{"formula": "Zn₂SeS", "sg": "R3m", "case": "selenium on the zinc site, Wyck. 3a, frac. coords. 0 0 0", "xc": "r2SCAN with HSE06 band edges", "remark": "further charges may be stable", "emission FWHM at room temperature for hole capture in charge state -2 [eV]": 0.44}
{"formula": "Rb₂MoO₂F₄", "sg": "Ama2", "case": "rubidium vacancy, Wyckoff 4b, (x, y, z) = (0.25, 0.05, 0)", "xc": "r2SCAN with HSE06 band edges", "remark": "further charges may be stable", "emission FWHM at room temperature for electron capture in charge state 0 [eV]": 0.80}
{"formula": "Zn₃P₂S₈", "sg": "P4̄n2", "case": "nitrogen-on-sulfur substitution, 8i site at (0.02, 0.75, 0.86)", "xc": "r2SCAN with HSE06 band edges", "remark": "further charges may be stable", "emission FWHM at room temperature for electron capture in charge state 0 [eV]": 0.51}
{"formula": "LiSr₂(CN₂)Br₃", "sg": "Fd3̄m", "case": "strontium on the lithium site", "xc": "r2SCAN with HSE06 band edges", "remark": "further charges may be stable", "emission FWHM at room temperature for hole capture in charge state 0 [eV]": 0.50}
{"formula": "GaAl₃O₆", "sg": "P1̄", "case": "nitrogen-on-oxygen substitution, 2i site at (0.26, 0.51, 0.0)", "xc": "r2SCAN with HSE06 band edges", "emission FWHM at room temperature for hole capture in charge state -1 [eV]": 0.74}
{"formula": "cubic BaSnO3", "sg": "Pm-3m", "case": "interstitial O", "xc": "HSE06", "emission FWHM at room temperature for electron capture in charge state +1 [eV]": 0.81}
{"formula": "chalcopyrite AgGaSe₂", "sg": "I4̄2d", "case": "gallium on the silver site", "xc": "r2SCAN+rVV10 with HSE06 band edges", "remark": "further charges may be stable", "emission FWHM at room temperature for hole capture in charge state +1 [eV]": 0.34}
{"formula": "MgCoBO4", "sg": "Pnma", "case": "Al on Mg's site", "xc": "r2SCAN with HSE06 band edges", "emission FWHM at room temperature for hole capture in charge state 0 [eV]": 0.48}